Calculated properties

crystal & space group & case & experimental value & theory & remark & result \\
\hline
PbB2O3F2 & P31m & sheet, 1 layer & - & r²SCAN+rVV10 & - & formation energy -2.41 eV per atom \\
Ca2ZnGa6 & C2/m & - & - & DFT-PBEsol & - & mean density of states in a window of roughly ±0.2 eV centred on E_F 0.332 states/eV per atom \\
Pb4Cd3S5Te2 & P1 & neutral Cd vacancy (site 3 of 3), 28-atom cell & - & DFT-PBEsol & - & average outward relaxation of the first-neighbor shell around the defect 0.206 Å; largest atomic shift in the host crystal 0.281 Å \\
HgGaSbTe & R3m & (112̄0) face, 8.9 Å thin film & - & N12-SX & - & E_vac − E_VBM 4.98 eV \\
GaSb & R-3m & (0001) surface, 14.2 Å film & GaSb (zincblende, F-43m): work function 4.76 eV & hybrid DFT (HSE06) & - & E_vac − E_F 4.99 eV \\
MnIr₂Ni₆ & P1̄ & - & - & DFT (LDA) & not the ground state & magnetic moment per atom 0.32 μB/atom \\
Ta2Te2Se & - & neutral Te vacancy (site 1 of 2) in a sheet, 30-atom cell & - & DFT (LDA) & - & E_vac − E_F 4.98 eV \\
LaScNi₄ & F4̄3m & Hf incorporated on the Sc sublattice, 1/4 substitution & - & hybrid DFT (HSE06) & - & substitution energy 0.76 eV \\
Ag₂CdGeSe₃Te & Cm & (0 1 0) face, 12.6 Å thin film & - & DFT-PBEsol & - & surface energy 0.37 J/m^2 \\
MgRuIrSn & F4̄3m & (1 1 0) face, 4.4 Å thin film & - & DFT (LDA) & doubtful: it includes the strain energy of another functional's geometry & surface energy 1.91 J/m^2 \\
Ge₂SnSiO₈ & Imm2 & - & - & DFT (LDA) & - & calculated band gap E_g 1.69 eV \\
La₂Zn₅Sn & P2₁/m & - & - & hybrid DFT (HSE06) & - & mean density of states in a window of roughly ±0.4 eV centred on E_F 0.379 states/eV per atom \\